DFT results

[PBEsol] PtIrRuMo3 (space group Amm2, #38), neutral Ru-on-Pt antisite (Ru_Pt) (site 1 of 2), 36-atom host supercell: average DOS within approximately ±0.4 eV of the Fermi level = 0.799 states/eV per atom
[r²SCAN] NbCrCN (space group P4/mmm, #123), neutral interstitial O atom (O_i), 32-atom host supercell: average DOS within approximately ±0.4 eV of the Fermi level = 0.298 states/eV per atom, total spin moment per cell = 0.002 Bohr magnetons, largest local spin magnetic moment μ_spin = 2.757 Bohr magnetons